DFT-r2SCAN run on calcium nickel boride (CaNi₄B₄) (#86), (310) surface, treated as non-magnetic finished: specific surface energy = 1.56 J/m²
DFT-r2SCAN run on Sc₃Mn₁₈Sn₁₉ intermetallic (#12), (001) surface finished: specific surface energy = 0.38 J/m²
DFT-HSE06 run on lanthanum tin sulfide (La₂SnS₅) (#55) finished: theoretical band-gap energy = 0.57 eV
r²SCAN+U ΔSCF, scaled to measurement run on YScO₂(O₂) (#8) finished: estimated lowest 4f→5d absorption energy of Ce³⁺ = 2.69 eV
DFT-PBEsol run on NaSiTe2 (P-421c) finished: theoretical density = 3.90 g/cc, formation energy with respect to competing phases = 49 meV atom⁻¹
DFT-r2SCAN run on indium tin molybdenum oxide (In₃₀SnMoO₃₂) (#99) finished: bulk modulus B = 94 GPa
r²SCAN+rVV10 run on B24SbAs23 (P31m) finished: theoretical density = 5.29 g/cc, formation energy with respect to competing phases = 44 meV atom⁻¹, cohesive energy Ec = 4.76 eV per atom
DFT-r2SCAN run on Cs₂Na₃WAs₃Se (#14), (010) surface finished: ionisation energy = 2.14 eV
r²SCAN+rVV10 run on Ta₂₈HgTe₄Se₄ (#111) finished: E_f = -0.24 eV per atom
DFT-HSE06 run on ordered Hg₀.₅Cd₀.₅Te₀.₂S₀.₈ (#82) finished: theoretical min. direct gap = 0.97 eV, theoretical energy gap including spin-orbit interaction = 0.85 eV
DFT-r2SCAN run on Lu2W3O12 (Ia-3d) finished: average volume per atom = 18.4 A^3/atom
r²SCAN+D4 run on YAgTh2Te6 (C2/m) finished: net magnetic moment μ = 0.00 μ_B/atom
DFT-r2SCAN run on bismuth iridium oxide (BiIrO₄) (#14) finished: mass loss as O₂ in the first decomposition step = 1.1 %
r²SCAN+rVV10 run on In₈Bi intermetallic (#162), (112̄0) surface (remark: perhaps lowered by a distortion) finished: specific surface energy = 0.48 J/m²
r²SCAN+rVV10 run on sodium zirconium indium nitride (Na₄Zr₄In₃N₂) (#156) finished: shear modulus of elasticity = 17 GPa, Young modulus = 46 GPa
DFT-HSE06 run on lutetium protactinium oxide (LuPaO₄) (#166) finished: average volume per atom = 12.6 A^3/atom